Simulation summary

| Formula | Theory | Remark | Mean coordination by solid-angle shells | Mean bond length by solid-angle shells [Å] |
|---|---|---|---|---|
| glassy Zr₅₅Ti₃₈Hf₇ (at.%) | r²SCAN | a learned potential made the glass; the density missed its lab check | 12.044 | 3.082 |
| glassy Fe₄₀Co₂₅B₃₅ (at.%) | r²SCAN | a learned potential made the glass; the density missed its lab check | 11.755 | 2.358 |
| glassy Ni₇₈Hf₁₇Ca₅ (at.%) | r²SCAN | a learned potential made the glass; the density missed its lab check | 11.910 | 2.621 |
| amorphous W78Ca22 | r²SCAN | a learned potential made the glass; the density missed its lab check | 12.187 | 3.068 |